DFT results

Compound, Symmetry, Method, Result
OsYb2H6, No. 225, HSE06, calculated smallest valence-to-conduction band separation at the same k-point 1.96 eV
lithium digermanate (Li2Ge2O5), No. 44, r2SCAN, density 3.78 g/cm³; formation energy ΔEcp relative to the most competing phases 75 meV per atom; cohesive energy 4.74 eV/atom
Al3GaP4, No. 8, r2SCAN+rVV10, mean atomic volume 20.4 A^3/atom
LiGa2Ge2, I-42d, isotropic Eliashberg theory in r2SCAN, superconducting transition temperature from isotropic Eliashberg theory 1.3 K